Formula	Case	Functional	Remark	Result
amorphous SiO₂ surface with 4.1 OH groups per nm²	loss peak (mostly the symmetric C-H stretch of CH2 bonded to C and N) in the infrared difference spectrum (after less before, reacting groups only, field normal to the surface, 20 cm-1 line width) of the step O-H* + O-Hf(NEtMe)3* → (O)2Hf(NEtMe)2* + HNEtMe (earlier: Hf(NEtMe)4 binds at O-H and loses NEtMe as HNEtMe), 1.5 nm² cell	r2SCAN+rVV10	such values missed their lab check in r2SCAN+rVV10; one small patch, and a learned potential made the glass; the product may have lower forms	harmonic vibrational wavenumber ν̃ 2938 1/cm
Si(100)-p(2×2) (clean, buckled dimers)	O atom (bonded to S, and to Si of the surface; one of 2 alike) of intact adsorbed SO2, coverage 0.85 per nm²	r2SCAN on r2SCAN+rVV10 geometries	-	Q_Bader of O (ground state) -1.34 e; Bader charge of O with the core hole (hole charge included) -0.81 e; ΔN_Bader of the adsorbate (core-hole state minus ground state, overestimates charge transfer) 0.31; max–min spread in initial-state O 1s chemical shifts among like atoms 0.08 eV
amorphous In-Ga-Zn oxide (In:Ga:Zn = 2:1:2)	O vacancy (charge +1; the missing O was bonded to 3 In and 1 Ga; nearest metals Ga at 1.8 Å, In at 2.4 Å, In at 2.4 Å, In at 2.5 Å and Ga at 3.6 Å)	r2SCAN meta-GGA	not checked against measurements; a learned potential made the glass; this form is never the stable one in HSE06	overall ESR hyperfine broadening from In, Ga and H nuclei (standard deviation σ) 93.0 mT; standard deviation σ of the entire In, Ga and H hyperfine pattern in ESR after removing the nucleus with the largest contribution 17.7 mT; PR_spin (fraction of cell, ≈160 atoms) 0.040
Zr(NMe2)4 adsorbed on hydroxylated bixbyite Y2O3(111), with 3.1 bridging OH per nm²	coverage 0.52 per nm², intact	r2SCAN+rVV10	not checked against measurements	E_ads (negative for stable adsorption) -2.59 eV
NH₂/GaAs(110), clean surface	coverage 0.74 per nm², intact	ωB97M-V//r2SCAN+rVV10	the same calculation in r2SCAN+rVV10 missed its lab check	E_ads (negative for stable adsorption) -1.84 eV
cubic-phase TaN (100) surface, bare before adsorption, with 5.2 × 10¹⁴ Cl atoms/cm² adsorbed	removal of one surface atom as TaCl(g), 0.77 nm² cell	RPBE//r2SCAN+rVV10	not checked against measurements; an upper bound; r2SCAN+rVV10's magnetism here may be an artefact; the starting surface has a lower form	lowest-energy removal cost among the sites examined, any ligands taken off the surface 6.79 eV
pristine (100) surface of TiN	tricarbonyl(1,3-cyclohexadiene)ruthenium adsorbed on a full inhibitor layer of butanethiol (bound by BuSH → C4H9S* + ½ H2; 5.6 per nm²), less one molecule per cell,, 1.78 nm² cell	r2SCAN+rVV10	not checked against measurements; the reference layer relaxed to a lower form	adsorption energy for molecular (undissociated) adsorption, negative if favorable -0.49 eV
ZnO (P63mc) with Al on 6.25% of the Zn sites (2.6×10²¹ cm⁻³)	periodic array of neutral dopants, at the undoped r2SCAN lattice, no spin-orbit coupling	LAK on r2SCAN geometries	not checked against measurements	Fermi level position above the CBM 1.698 eV